DFT results

DFT (r2SCAN) gives AlGaSTeSe (P1) (P1 order with 36% unlike pairs) an energy per atom referenced to the P1-ordered phase with 71% unlike pairs of -0.095 meV per atom.